Within r²SCAN+U, strontium iron gallium oxide (Sr2FeGaO5) in Cmc21 is found to have a bulk modulus of 102 GPa.